Computed values

Formula & Symmetry & System & Functional & Remark & Result \\
\hline
unsupported 4-cation-layer HfO$_{2}$ (100) slab cleaved from the tetragonal P42/nmc phase & - & Miller indices referred to a 3.6 × 3.6 × 5.2 Å cell, clean surface & one-shot HSE06 on r2SCAN+rVV10 orbitals and geometries & not checked against measurements & energy of the uncleaved crystal above the bulk monoclinic phase (space group P21/c) 155.5 meV per cation \\
α-aluminum fluoride & - & nickel atom occupying an aluminum lattice site (Ni$_\text{Al}$) & r2SCAN with HSE06 band edges & less sure for a partly filled d or f shell; the host's gap may be too narrow; this method missed its lab check & (+/0) thermodynamic transition level above the valence band edge 2.04 eV; (+/0) thermodynamic transition level below the conduction band edge 8.48 eV; (0/-) thermodynamic transition level above the valence band edge 3.86 eV; (0/-) thermodynamic transition level below the conduction band edge 6.65 eV \\
amorphous Si$_{2}$N$_{2}$O network & - & reaction Si-N + NH3 → Si-NH2 + H-N of one molecule with one Si-N bond, mean value for 3 representative bonds & rev-vdW-DF2 on r2SCAN+rVV10 geometries & the same calculation in r2SCAN+rVV10 missed its lab check on reaction energies; a learned potential made the glass; at some sites the attacked bond doesn't fully break & ΔE$_{r}$ with respect to the isolated gas molecule and the empty glass host (exothermic if < 0) 1.67 eV \\
Al$_{2}$Ca & No. 227 & aluminum antisite on the calcium site (Al$_\text{Ca}$) & RPBE + dilute-defect thermodynamics & not checked against measurements & effective energy of formation of the defect at low temperature, stoichiometric crystal 1.20 eV \\
layered hexagonal phase of AlN with a scandium cation fraction of 25%, constrained to stay flat & - & wz (0001) in-plane lattice, ε$_{∥}$ = +2%, 1 SQS, Al$_{36}$Sc$_{12}$N$_{48}$ & HSE06 on r2SCAN+rVV10 geometries & this method missed its lab check & calculated energy gap (counting any defect levels) 2.85 eV \\
gaseous Co(EtCp) & - & name: (ethylcyclopentadienyl)cobalt & PBE0-D3(BJ)//ωB97X-D3(BJ) & - & ionisation energy (vertical) 6.41 eV; adiabatic ionisation energy 6.40 eV \\
gaseous Ga(NEt2)3⁻ & - & doublet, anion of: tris(diethylamido)gallium & ωB97X-D3(BJ) & - & Hirshfeld charge on Ga 0.28 e; Hirshfeld charge on each diethylamido ligand -0.43 e; Hirshfeld spin density on Ga 0.57; Hirshfeld spin population on each diethylamido ligand 0.14 \\
coincidence interface of B20 CoSi(001) with O-terminated α-quartz SiO2(0001) & - & periodic interface cell with 8:7 surface cells, 0° between the lattices, SiO$_{2}$ strain 2.9% × 1.8% & r2SCAN & an idealized interface; a lower structure may exist; the partner has distorted; the interface was relaxed in a higher electronic state & closest approach of Co and O atoms across the interface 1.89 Å; closest approach of Co and Si atoms across the interface 3.05 Å; closest approach of Si and O atoms across the interface 1.63 Å; shortest Si-Si distance across the interface 2.90 Å \\
gaseous HfS2⁻ & - & doublet, anion of: hafnium disulfide & ωB97X-D3(BJ) & - & zero-point energy correction 0.065 eV \\
step with initial state CH* and final state C* + H* on Cu (111) & - & - & rev-vdW-DF2 & - & C-H separation at the saddle point for the dissociating bond 1.82 Å; TS imaginary mode frequency with a frozen slab (absolute value) 861 cm^-1; Q$_{ads}$^TS (Bader, net) -0.68 e; zero-point energy correction to the forward activation energy -0.14 eV \\
prereaction complex for the ligand exchange AlCl3(g) + SiH(CH3)3(g) → AlHCl2(g) + SiCl(CH3)3(g) & - & multiplicity = 1 & ωB97X-D3(BJ) & - & separation of the silicon and chlorine atoms between which the reaction forms a bond 3.64 Å; MBO(Si–Cl) for the bond formed during the reaction 0.03 \\
amorphous InGaZnO$_{4}$ slab with an areal density of 6.9 OH per nm² & - & etch step HF(g) → F (on 1 In) + H (on 1 O) (HF splitting its H-F bond, starting over Zn and O), cell area 1.16 nm² & RPBE//r2SCAN+rVV10 & not checked against measurements; one patch of a glass that a learned potential made; the surface is metastable, as it has a lower form & adsorption energy before reaction (negative if bound) -0.51 eV; energy change from the separated reactants to the product -0.39 eV \\
H-terminated Ge(001)-(2×1) & - & neutral Sn atom on Ge's site, surface supercell of 1.28 nm² & r2SCAN+rVV10 & this method missed its lab check & energy change on moving the atom from the ninth layer to the top layer -0.07 eV; energy of the atom in the second layer relative to the ninth layer -0.11 eV; E$_{seg}$(9→3), inter-row site, negative = favourable -0.22 eV; E$_{seg}$(9→3), site below a dimer row, negative = favourable 0.11 eV; E(layer 4, between dimer rows) − E(layer 9) -0.14 eV; segregation energy from the ninth to the fourth atomic layer (under a dimer row), negative if favourable 0.13 eV \\
amorphous oxide of In and Ga in the atomic ratio 1:1 & - & O atom (bonded to 3 Ga at 1.87 to 2.18 Å), sample 2, generated by quenching, no defect introduced & r2SCAN & such values missed their lab check; a learned potential made the glass & ¹⁷O quadrupolar coupling constant C_Q 6.61 MHz; quadrupole asymmetry parameter η 0.42 \\
bare (0001) surface of α-Al$_{2}$O$_{3}$ & - & surface Al atom (bonded to 3 O, and to Cl of the adsorbate; 0.5 Å above the adsorbate-free surface's top heavy atom) beside reacted SnCl4 (split into Cl3Sn (on Al and O) and Cl (on Al)), θ = 0.73 nm⁻² & HSE06 ΔSCF on r2SCAN+rVV10 geometries & its lab check passed, but had no case like this; other products may be lower & Al 2p3/2 core-level shift with respect to the substrate line -0.75 eV \\
initially bare Si(100), with buckled dimers (p(2×2)), after adsorbing 8.5 F per nm² & - & reaction F(g) → F(surface), 1.18 nm² cell & RPBE//r2SCAN+rVV10 & r2SCAN+rVV10 missed its lab check on metals; a rebuilt layer, which a real surface needn't reach & average reaction energy from zero to this coverage -5.21 eV \\